When a C atom (in C4H10O2Sb; bonded to 3 H and C; one of 2 alike) of the adsorbed product of the step O-H* + Sb(OEt)3 → O-Sb(OEt)2* + EtOH on hydroxylated α-Al2O3(0001), with 15.3 bridging OH per nm² (coverage 0.73 per nm²) is calculated with r2SCAN ΔSCF on r2SCAN+rVV10 geometries (remark: not checked against measurements; the product may have lower forms; less sure, as electrons probably drifted into a level that the hole pulls down), the core-level C 1s binding-energy shift (relative to C bonded to 3 H and C in gaseous Sb(OEt)3) is -1.16 eV and the final-state (screening) part of the C 1s shift (relative to C bonded to 3 H and C in gaseous Sb(OEt)3) is -0.74 eV.